Formula & Space group & Functional & g(E_F) [per eV per atom] \\
\hline
La2B3Cl & P-6m2 & r2SCAN meta-GGA & 0.42 \\